{"formula": "Cs2BiReO6", "sg": "Cm", "xc": "r²SCAN", "ε_inf": 3.01, "minimum optical phonon frequency at q = 0 [1/cm]": -52, "maximum zone-center phonon frequency with LO-TO splitting [1/cm]": 1012}
{"formula": "NaGaI2", "sg": "Cmcm", "xc": "r²SCAN", "ε_inf": 5.87}
{"formula": "Ba2HfS4", "sg": "I4/mmm", "xc": "r²SCAN", "ε_inf": 6.15}
{"formula": "SrCs₂I₄", "sg": "I4/mmm", "xc": "r²SCAN", "ε_inf": 3.47}
{"formula": "YNaS₂", "sg": "R3̄m", "xc": "r²SCAN", "ε_inf": 4.74, "frequency of the lowest-lying optical mode [1/cm]": 128, "maximum zone-center phonon frequency with LO-TO splitting [1/cm]": 333, "vibrational frequency of sodium moving in phase with its own copies [1/cm]": 154}
{"formula": "Li₂SiF₆", "sg": "P312", "xc": "r²SCAN", "ε_inf": 1.92, "frequency of the lowest-lying optical mode [1/cm]": 157, "maximum zone-center phonon frequency with LO-TO splitting [1/cm]": 846, "polar coupling factor 1/ε(∞) − 1/ε(0)": 0.375}
{"formula": "NbON", "sg": "C2/m", "xc": "r²SCAN", "ε_inf": 7.99, "minimum optical phonon frequency at q = 0 [1/cm]": 72, "maximum zone-center phonon frequency with LO-TO splitting [1/cm]": 1025, "lowest IR-active phonon frequency [1/cm]": 103, "static birefringence Δn(0)": 2.02}
{"formula": "CaTlF₃", "sg": "Pm3̄m", "xc": "HSE", "ε_inf": 2.62, "minimum optical phonon frequency at q = 0 [1/cm]": -44, "maximum zone-center phonon frequency with LO-TO splitting [1/cm]": 459}
{"formula": "NaInTe2", "sg": "I4/mcm", "xc": "r²SCAN", "ε_inf": 8.19}
{"formula": "MoO₃", "sg": "Pmc2₁", "xc": "r²SCAN", "ε_inf": 5.32, "measured": "MoO3 (Pnma): electronic permittivity 5.7"}
{"formula": "LaAlO3", "sg": "Imma", "xc": "r²SCAN", "ε_inf": 4.40, "minimum optical phonon frequency at q = 0 [1/cm]": 15, "maximum zone-center phonon frequency with LO-TO splitting [1/cm]": 767, "measured": "LaAlO3 (phase not stated): electronic permittivity 4"}
{"formula": "CuAgBaS₂", "sg": "I4̄m2", "xc": "r²SCAN", "ε_inf": 7.37, "frequency of the lowest-lying optical mode [1/cm]": -68, "maximum zone-center phonon frequency with LO-TO splitting [1/cm]": 276}